Computed values

Crystal	Space group	Functional	Calculated widest gap near the Fermi level [eV]	Calculated gap between filled and empty levels [eV]	Largest spin moment on one atom [μB]
SrTiF5	C2/c, monoclinic	DFT-HSE06	4.124	3.411	0.909